BEEF-vdW gives Ni3Pd3C2 (C2, monoclinic) (remark: doubtful: it includes the strain energy of another functional's geometry) an energy relative to the composition-weighted average of Ni3C and Pd3C in their R-3c forms of 43.98 meV/atom.